Simulation summary

Calculations on K2Fe(SeO4)2·2H2O [P-1] with r2SCAN+U yield a main component V$_{zz}$ of the EFG tensor at K of 1.28 ×10²¹ V/m², a K quadrupolar asymmetry parameter η$_{Q}$ of 0.46, a magnitude of C$_{Q}$(K) of 1.86 MHz, a highest NQR transition frequency for K of 0.964 MHz, a main component V$_{zz}$ of the EFG tensor at Fe of 18.8 ×10²¹ V/m² and a Fe quadrupolar asymmetry parameter η$_{Q}$ of 0.15.
Calculations on Y$_{4}$ScCu$_{5}$ [No. 123] with r2SCAN yield a main component V$_{zz}$ of the EFG tensor at Sc of 1.92 ×10²¹ V/m², a Sc quadrupolar asymmetry parameter η$_{Q}$ of 0.00, a magnitude of C$_{Q}$(Sc) of 10.2 MHz and a highest NQR transition frequency for Sc of 2.19 MHz.
With r2SCAN, we obtain for Zr$_{2}$VMn$_{3}$ [No. 194] a main component V$_{zz}$ of the EFG tensor at Zr of -1.12 ×10²¹ V/m², a Zr quadrupolar asymmetry parameter η$_{Q}$ of 0.00, a magnitude of C$_{Q}$(Zr) of 4.76 MHz, a highest NQR transition frequency for Zr of 1.43 MHz, a main component V$_{zz}$ of the EFG tensor at V of -0.22 ×10²¹ V/m² and a V quadrupolar asymmetry parameter η$_{Q}$ of 0.00.
With r2SCAN, we obtain for Y2RuGa [P4/mmm] a main component V$_{zz}$ of the EFG tensor at Y of -0.01 ×10²¹ V/m², a main component V$_{zz}$ of the EFG tensor at Ru of 4.24 ×10²¹ V/m², a Ru quadrupolar asymmetry parameter η$_{Q}$ of 0.00, a magnitude of C$_{Q}$(Ru) of 47.2 MHz, a highest NQR transition frequency for Ru of 14.2 MHz and a main component V$_{zz}$ of the EFG tensor at Ga of -0.63 ×10²¹ V/m².
Calculations on Y$_{2}$Ni$_{2}$Pt$_{5}$Al [No. 127] with r2SCAN yield a main component V$_{zz}$ of the EFG tensor at Al of -0.82 ×10²¹ V/m², an Al quadrupolar asymmetry parameter η$_{Q}$ of 0.00, a magnitude of C$_{Q}$(Al) of 2.92 MHz and a highest NQR transition frequency for Al of 0.875 MHz.
Calculations on Ti$_{2}$FeNi [No. 123] with r2SCAN yield a main component V$_{zz}$ of the EFG tensor at Ni of -0.59 ×10²¹ V/m², a Ni quadrupolar asymmetry parameter η$_{Q}$ of 0.00, a magnitude of C$_{Q}$(Ni) of 2.30 MHz and a highest NQR transition frequency for Ni of 1.15 MHz.
Calculations on K$_{2}$ZnCr$_{2}$O$_{8}$·2H$_{2}$O [No. 15] with r2SCAN yield a main component V$_{zz}$ of the EFG tensor at K of -1.68 ×10²¹ V/m², a K quadrupolar asymmetry parameter η$_{Q}$ of 0.82, a magnitude of C$_{Q}$(K) of 2.45 MHz, a highest NQR transition frequency for K of 1.35 MHz, a main component V$_{zz}$ of the EFG tensor at Zn of -0.94 ×10²¹ V/m² and a Zn quadrupolar asymmetry parameter η$_{Q}$ of 0.59.
With r2SCAN+rVV10, we obtain for FrBiSe$_{2}$ [No. 166] a main component V$_{zz}$ of the EFG tensor at Se of -3.46 ×10²¹ V/m² and a Se quadrupolar asymmetry parameter η$_{Q}$ of 0.00.
Calculations on BaSnSb [No. 129] with r2SCAN+rVV10 yield a main component V$_{zz}$ of the EFG tensor at Sb of 22.4 ×10²¹ V/m², a Sb quadrupolar asymmetry parameter η$_{Q}$ of 0.00, a magnitude of C$_{Q}$(Sb) of 294 MHz and a highest NQR transition frequency for Sb of 88.2 MHz.
With r2SCAN, we obtain for La$_{2}$MgPtO$_{6}$ [No. 14] a main component V$_{zz}$ of the EFG tensor at La of -11.7 ×10²¹ V/m², a La quadrupolar asymmetry parameter η$_{Q}$ of 0.37, a magnitude of C$_{Q}$(La) of 58.0 MHz, a highest NQR transition frequency for La of 12.3 MHz, a main component V$_{zz}$ of the EFG tensor at Mg of -0.08 ×10²¹ V/m² and a Mg quadrupolar asymmetry parameter η$_{Q}$ of 0.49.
With r2SCAN, we obtain for La$_{2}$YAg$_{3}$ [No. 123] a main component V$_{zz}$ of the EFG tensor at La of -3.93 ×10²¹ V/m², a La quadrupolar asymmetry parameter η$_{Q}$ of 0.00, a magnitude of C$_{Q}$(La) of 19.6 MHz, a highest NQR transition frequency for La of 4.19 MHz, a main component V$_{zz}$ of the EFG tensor at Y of 2.99 ×10²¹ V/m² and an Y quadrupolar asymmetry parameter η$_{Q}$ of 0.00.
Calculations on CuV$_{2}$Te$_{4}$ [No. 6] with r2SCAN yield a main component V$_{zz}$ of the EFG tensor at Cu of -1.46 ×10²¹ V/m², a Cu quadrupolar asymmetry parameter η$_{Q}$ of 0.47, a magnitude of C$_{Q}$(Cu) of 7.77 MHz and a highest NQR transition frequency for Cu of 4.03 MHz.